{"formula": "monoclinic ZrO2", "sg": "P21/c", "case": "Cl on O's site, charge +2, spin 1/2, on the O site with 3 Zr at a mean 2.09 Å, about C1 symmetry", "xc": "HSE06 hybrid DFT", "remark": "this charge is never the stable one", "spin population summed over all Cl atoms [electrons]": 0.16, "spin population summed over all O atoms [electrons]": 0.87, "spin population summed over all Zr atoms [electrons]": -0.03}